Computed values

## In₃TiSn₂O₆ (C2/c)
r2SCAN meta-GGA results
formation enthalpy: -1.54 eV atom⁻¹

## ordered CuGa₀.₅Al₀.₅S₂ (I4̄), under uniaxial strain of -3% in the [110] direction
r2SCAN meta-GGA results
directionally averaged hole effective mass (harmonic mean): 0.676 m_0
E(ε) − E(0): 5.693 meV/atom
uniaxial stress (+ tensile, − compressive): -3.230 GPa

## Ag8Cu (C2/m), +4.5% biaxial strain in the (100) plane
PET-OMat-S (machine-learned potential) results
E(ε) − E(0): 24.67 meV/atom
mean biaxial stress (tension positive): 4.708 GPa

## Sn2C5Si (Pmm2)
LAK results
density of states within about 0.2 eV of the Fermi energy: 0.214 states/eV per atom

## Be₄FeSn (F4̄3m)
PET-OMat-S (machine-learned potential) results
longitudinal wave speed cL in a polycrystal: 6.960 km/s
shear sound speed (polycrystalline): 4.126 km/s
Debye temperature ΘD from the average sound velocity: 630.0 K

## SeBr₃ (Cm)
r2SCAN+D3(BJ) results
cell volume per atom: 31.4 Å³ per atom

## SnIBr₂ (C2/m)
evGW0@r2SCAN results
calculated direct band gap: 4.598 eV

## Al₂GaP₂As (Imm2)
r2SCAN meta-GGA results
density: 3.404 g cm⁻³
nearest-neighbor distance averaged over all atoms: 2.387 Å
lattice parameter a: 3.915 Å
unit-cell edge length b: 3.915 Å
lattice constant c: 16.59 Å
average Al-site bond length (4 nearest neighbors): 2.391 Å

## Ba₂HfMoO₆ (Fm3̄m)
PBEsol+DMFT results
calculated E_gap: 0.00 eV

## TiPt2Se6 (C2/m)
r2SCAN+rVV10 results
directionally averaged hole effective mass (harmonic mean): 0.554 m_0

## Ta₆AlGaP (P6̄)
MS0 results
remark: doubtful: it includes the strain energy of another functional's geometry
formation enthalpy: -0.36 eV atom⁻¹

## TaAg3Al2 (P63/mmc)
DFT (PBEsol) results
formation enthalpy: 0.05 eV atom⁻¹